First-principles data

HSE06 on r2SCAN+rVV10 geometries predicts that 2H-MoS2 (P63/mmc) with Br on 6.25% of the S sites (2.3×10²¹ cm⁻³) (bulk layered crystal, periodic array of neutral dopants, at the undoped r2SCAN+rVV10 lattice, no spin-orbit coupling) (remark: not checked against measurements) has a shift of the valence band edge on doping (aligned at the host's cores) of -0.041 eV, a spectral weight kept by the valence band edge of 96 %, a share of the valence band edge on Br of 0.4 % and a spin splitting of the valence band edge (minority minus majority) of 0.104 eV.